Formula; Symmetry; Method; Remark; Result; observed
zinc hexafluorostannate (ZnSnF6); #163; r2SCAN; -; "number of electrons in occupied 2p states per F atom 5.7; barycentre of the filled part of the F 2p band referenced to the valence band edge Ev -2.07 eV"; -
CsGeTaS5; #2; HSE06; -; "calculated min. direct gap 1.71 eV; calculated Eg (with SOC) 1.70 eV; calculated minimum direct band gap with spin-orbit coupling 1.70 eV"; CsGeTaS5 (triclinic): band gap 1.99 eV
U2Fe3Si5; Ibam; r2SCAN; -; N(EF) 0.58 per eV per atom; -
Hf4Mn3Rh; P2/m; r2SCAN; -; "normalized volume derivative of the magnetic moment, (V/M)(dM/dV) 1.48; K 104 GPa"; -
RbOsH2Br8; P-1; r2SCAN+rVV10 shifted to the HSE06 gap; -; "calculated absorption onset energy minus bandgap 0.02 eV; threshold energy for direct absorption of 10 per micrometer 1.79 eV; direct contribution to the absorption coefficient at 589 nm 21 per μm; ideal PCE at 0.5 μm absorber thickness (direct transitions only) 29.3 %"; -
Mg4Ag15Ga; #123; r2SCAN; -; "mean Bader effective charge QB of Mg 1.57 e; mean Bader effective charge QB of Ag -0.43 e; mean Bader effective charge QB of Ga 0.24 e"; -
BaTaV2O8; #1; r2SCAN+U; -; "elastic tensor component C24 13.6 GPa; elastic tensor component C25 3.6 GPa; elastic tensor component C26 -6.0 GPa; elastic tensor component C34 2.5 GPa; elastic tensor component C35 1.3 GPa; elastic tensor component C36 -1.6 GPa"; -
Zr3IrPtAuZn3; #174; r2SCAN; metallic, and in good metals electrons carry most of the heat; "Pugh's ductility index (B/G) 2.63; speed of longitudinal sound waves 4.55 km s⁻¹; shear-wave speed cs 2.29 km s⁻¹; Debye sound velocity vD 2.56 km s⁻¹; Debye temperature 294 K; minimum phonon thermal conductivity 0.75 W/(m·K)"; -
Cs2MnO4; Pnma; r2SCAN+U; -; "elastic tensor component C11 43.1 GPa; elastic tensor component C12 18.5 GPa; elastic tensor component C13 17.3 GPa; elastic tensor component C22 42.6 GPa; elastic tensor component C23 17.0 GPa; elastic tensor component C33 40.0 GPa"; -
ZrCuSi; #129; r2SCAN; -; N(EF) 0.36 per eV per atom; -
Rb2NaVOF5; #107; HSE06; -; calculated electronic band gap 4.2 eV; -
Ca8LaPd6; #148; r2SCAN; -; E_form -0.6 eV/atom; -